First-principles data

Calculations on a silicon dopant on an aluminum site (SiAl) in Sr₃AlAs₃ (strontium aluminum arsenide) (Cmce, No. 64) (on 1 of 4 sublattice sites) with r2SCAN yield a unit-cell parameter a of 19.23 Å, a cell parameter along the b axis of 6.576 Å, a c-axis lattice parameter of 12.72 Å, a mean distance between the dopant and its 4 nearest neighbours of 2.443 Å and a volume change per atom of -0.454 %.
With PBE+D3(BJ), we obtain for a sheet of NbSnS4 (C2/m) (2 layers) a mean NN distance of 2.475 Å, a thickness d from the bottommost to the topmost atom of 8.593 Å and an average interlayer distance d of 5.635 Å.
Calculations on a (110)-oriented surface of Ti-Ni-Cu compound TiNiCu (I4mm, No. 107) (slab thickness = 10.8 Å) with SevenNet-l3i5 (machine-learned potential) yield a surface energy of 1.44 J m⁻².
With rSCAN, we obtain for a zinc dopant on an aluminum site (ZnAl) (site 3 of 3) in ordered Ga₀.₅Al₀.₅As (P3m1, No. 156) (on 1 of 9 sublattice sites) a calculated largest energy gap near the Fermi level of 1.175 eV and a calculated electronic gap between occupied and empty levels of 0.000 eV.